Computed values

At the GGA-PBEsol level, Nb2PtZr in Ama2 (remark: doubtful) shows a mixing enthalpy with respect to Pm-3n Nb3Pt and Pm-3n Zr3Pt of -6.678 meV per atom.